We ran optB88-vdW//rev-vdW-DF2 on CH3C(C)C(C)(CH3)O adsorbed on Ru(0001) (remark: the same calculation in rev-vdW-DF2 missed its lab check) and found that its formation energy (gas-phase references: CH4, H2O, H2) is 5.19 eV.